DFT results

Crystal	Symmetry	System	Theory	Remark	Binding energy to the dislocation (positive if they attract) [eV]
Ru	P6<sub>3</sub>/mmc	Mo_Ru at the prismatic ⟨a⟩ edge dislocation, Burgers vector b = 1/3⟨11-20⟩, dislocation line ∥ [0001], glide plane (1-100), defect spacing along the line 8.5 Å	PBEsol	the same calculation in r2SCAN missed its lab check in other metals	0.42